Within WC, tetragonal Ag2Cu2O3 [I4_1/amd] (3 GPa) (remark: doubtful) is found to have a magnetic moment of 0.0 μB per atom.